First-principles data

According to HSE06 on r²SCAN geometries, an O atom (bonded to 1 Ga and 2 Zn; 3.02 Å from the defect) at an O vacancy holding one H (charge -1; as H on metal; the missing O was bonded to 2 In and 1 Zn; nearest metals Zn at 1.8 Å, In at 2.3 Å, In at 2.3 Å, Ga at 3.2 Å and Ga at 3.7 Å) in low-density amorphous InGaZnO4 (4.75 g/cm³) (remark: such values missed their lab check; a learned potential made the glass; metals trap two of the electrons, and in HSE06 such forms are almost never as stable as charge +1) has a quadrupole coupling C_Q of ¹⁷O of 5.82 MHz.